Mg4Pd5Sn4 [R3m] by r2SCAN => states at the Fermi level per eV per atom of its element (Pd 4d) 0.23, states at the Fermi level per eV per atom of its element (Sn 5s) 0.068, states at the Fermi level per eV per atom of its element (Sn 5p) 0.71
HfAuIn2 [P4/mmm] by r2SCAN => states at the Fermi level per eV per atom of its element (Hf 5d) 0.91, states at the Fermi level per eV per atom of its element (Au 5d) 0.12, states at the Fermi level per eV per atom of its element (In 5s) 0.024, states at the Fermi level per eV per atom of its element (In 5p) 0.16
Hf2PtZn [P4/mmm] by r2SCAN => states at the Fermi level per eV per atom of its element (Hf 5d) 0.93, states at the Fermi level per eV per atom of its element (Pt 5d) 0.35, states at the Fermi level per eV per atom of its element (Zn 3d) 0.013
Ba3SrCa4 [I4/mmm] by r2SCAN => states at the Fermi level per eV per atom of its element (Ba 5d) 1.57, states at the Fermi level per eV per atom of its element (Sr 4d) 1.18, states at the Fermi level per eV per atom of its element (Ca 3d) 0.61